DFT results

CaB$_2$GeO$_6$ (R$\bar{3}$) by r²SCAN+rVV10 -> computed largest E$_g$ near the Fermi energy 5.529 eV, computed ε(lowest unoccupied) − ε(highest occupied) 5.529 eV